formula	system	theory	remark	reverse activation barrier E_a(rev) [eV]
otherwise hydrogen-covered silicon (001)-(2×1) surface	reaction GeH3SiH3(g) → GeH3* + SiH3* (dissociative adsorption) at neighbouring atoms of two dimers in one row (bare Si and bare Si), lateral cell area of 2.36 nm²	HSE06-D3(BJ)//r2SCAN+rVV10	r2SCAN+rVV10 missed its lab check on barriers; other bonds change too; the product isn't quite the equation's	1.16